{"formula": "stepped Si(001)-(2×1) with rebonded SB steps, H-terminated except at the reaction site", "case": "reaction SiCl4(g) → SiCl3* + Cl* (dissociative adsorption) at two neighbouring rebonded atoms at a step's foot (bare Si and bare Si), 4.73 nm² supercell", "xc": "r2SCAN+rVV10", "Si-Si bond length of the newly formed bond in the product [Å]": 2.33, "interatomic distance of the newly created Cl-Si bond in the reaction product [Å]": 2.08}